{"formula": "asymmetric 67° grain boundary (0 1 -3)/(-3 -2 3) in D023 Al3Zr", "xc": "r2SCAN meta-GGA", "remark": "not checked against measurements", "γGB [J/m^2]": 1.2}